* MnInAl2 (space group I4/mmm): PBEsol+SOC magnetic moment per atom 0.48 Bohr magnetons per atom